When an atomically thin sheet of Sc3BiSe2Te2S2 is calculated with MACE-MPA-0 (machine-learned potential), the E_mix (reference: BiSc3Se2Te4 and BiSc3Se2S4 sheets of the same type) is 15.70 meV per atom.